Simulation summary

Calculations on the gas-phase dissociative ionization e⁻ + SiF(OSiH3) → Si(OSiH3)⁺ + F + 2 e⁻ with CCSD(T)//ωB97X-D3(BJ) (remark: not checked against measurements) yield a thermodynamic threshold energy at 0 K of 12.78 eV.

Calculations on the gas-phase dissociative electron attachment e⁻ + PdH(acac) → PdH⁻ + acac (acac: acetylacetonato) with r2SCAN-D4//ωB97X-D3(BJ) (remark: not checked against measurements) yield a thermodynamic threshold energy at 0 K of 1.49 eV.

Calculations on the gas-phase dissociative ionization e⁻ + Al(OEt) → Al + OEt⁺ (rearranged) + 2 e⁻ with PBE0-D3(BJ)//ωB97X-D3(BJ) (remark: not checked against measurements) yield a thermodynamic threshold energy at 0 K of 11.17 eV.

With PBE0-D3(BJ)//ωB97X-D3(BJ), we obtain for the dipolar dissociation (DD) channel e⁻ + HfF₃(NH₂) → F⁻ + [HfF₂(NH₂)]⁺ + e⁻ (gas phase) (remark: not checked against measurements) a thermodynamic threshold energy at 0 K of 10.71 eV.

With CCSD(T)//ωB97X-D3(BJ), we obtain for the gas-phase dissociative electron attachment e⁻ + As(NMe2)2 → As(NMe2) + NMe2⁻ (remark: not checked against measurements; a ground state's spin is unsure) a thermodynamic threshold energy at 0 K of 1.87 eV.

With r2SCAN-D4//ωB97X-D3(BJ), we obtain for the gas-phase dissociative electron attachment e⁻ + CHF2Cl → CHF2⁻ + Cl (remark: not checked against measurements) a thermodynamic threshold energy at 0 K of 3.08 eV.

With PBE0-D3(BJ)//ωB97X-D3(BJ), we obtain for the gas-phase dissociative ionization e⁻ + WH5 → WH4 + H⁺ + 2 e⁻ (remark: not checked against measurements) a thermodynamic threshold energy at 0 K of 15.91 eV.

Calculations on the gas-phase dissociative electron attachment e⁻ + GaMe2Br → GaMe2⁻ + Br with CCSD(T)//ωB97X-D3(BJ) (remark: not checked against measurements) yield a thermodynamic threshold energy at 0 K of 3.09 eV.